Simulation summary

## LaNiCoSn2 (P4/nmm)
GGA-PBEsol results
magnetization M: 0.1 μ_B/atom

## FeIn₁₂ (Im3̄, no. 204)
r²SCAN results
magnetization M: 0.2 μ_B/atom

## YTiTa₂O₈ (P2, no. 3)
HSE results
magnetization M: 0.1 μ_B/atom

## Ni₂RuTaO₆ (R3, no. 146)
AM05 results
magnetization M: 0.1 μ_B/atom

## CrCo₇ (P4/mmm, no. 123)
r²SCAN results
magnetization M: 1.9 μ_B/atom

## VTe₂ (P6₃mc, no. 186), under biaxial strain of +2.25% in the (0001) plane, other dimensions fixed
BEEF-vdW results
remark: doubtful
magnetization M: 0.4 μ_B/atom

## O (P4₁2₁2, no. 92), P = 2 GPa
rVV10 results
magnetization M: 1.0 μ_B/atom

## BiCrCl₆ (C2, no. 5), 120° magnetic spiral
rVV10 results
magnetization M: 0.0 μ_B/atom

## MnZn₄Sn (R3m, no. 160)
r²SCAN results
remark: doubtful
magnetization M: 0.0 μ_B/atom

## UAl2 (Fd-3m)
GGA-PBEsol results
magnetization M: 0.8 μ_B/atom

## CdMoF₆ (R3̄, no. 148), +0.8% (0001) biaxial strain
r2SCAN+rVV10 results
magnetization M: 0.2 μ_B/atom

## cubic KMnCl₃, P = 2 GPa
HSE results
magnetization M: 0.0 μ_B/atom

## Mg₂Pt₉Ir (P4/mmm, no. 123)
r²SCAN results
remark: doubtful
magnetization M: 0.2 μ_B/atom

## W₂MoVTe₈ (P3m1, no. 156), +1.5% (0001) biaxial strain
r2SCANh results
magnetization M: 0.1 μ_B/atom

## A-Gd₂O₃, under biaxial strain of +1.5% in the (101̄0) plane, other dimensions fixed
r²SCAN results
magnetization M: 2.8 μ_B/atom

## Sr4TiCoO8 (Cmmm), at 12 GPa
HSE results
magnetization M: 0.1 μ_B/atom

## TaNbCo₄Al₂ (P4/mmm, no. 123)
PBEsol+SOC results
magnetization M: 0.5 μ_B/atom

## CrAu₂Ni (I4̄m2, no. 119), using the CrPt₂Ni cell parameters
r²SCAN results
magnetization M: 0.0 μ_B/atom

## NdPd₂Sn₂ (I4/mmm, no. 139), -1% [100] uniaxial strain
r²SCAN results
remark: doubtful: the cells may be in different spin or electronic states, so their differences needn't come from the stated change
magnetization M: 0.7 μ_B/atom

## FePt₂Ni (P4/mmm, no. 123)
r2SCAN-L results
magnetization M: 1.2 μ_B/atom

## NiC₂N₂SeS (Cm, no. 8), 120° magnetic spiral
LDA+U results
magnetization M: 0.0 μ_B/atom

## CoPtAl₂ (P2₁, no. 4), +1.5% [100] uniaxial strain
WC results
magnetization M: 0.1 μ_B/atom

## Nb₃CrN₃ (Immm, no. 71)
HSE results
magnetization M: 0.2 μ_B/atom

## PtNi₇ (P6̄m2, no. 187), +1% [112̄0] uniaxial strain
GGA-PBEsol results
magnetization M: 0.6 μ_B/atom